First-principles data

| Compound | System | Theory | Remark | Shortest bond from adsorbate H to surface Mo [Å] | H-H bond length within the adsorbate [Å] |
|---|---|---|---|---|---|
| H2 on Mo(321) with 3.6 preadsorbed N(CH3)2 per nm² | surface cell area 1.11 nm² | rev-vdW-DF2 | an adsorbed state may be short-lived; it may split as it lands | 1.89 | 0.89 |